SrPtO3 (space group Cmcm); N12; theoretical band gap: 1.0 eV